First-principles data

When Co₂Rh₃Pt₂ [Cmmm, No. 65] is calculated with DFT-r2SCAN, the electron occupation of the 3d subshell per cobalt atom is 7.6, the normalized first moment of the occupied Co 3d projected density of states about EF is -3.10 eV, the electron occupation of the 4d subshell per rhodium atom is 8.2, the normalized first moment of the occupied Rh 4d projected density of states about EF is -3.00 eV, the electron occupation of the 5d subshell per platinum atom is 9.0 and the normalized first moment of the occupied Pt 5d projected density of states about EF is -3.49 eV.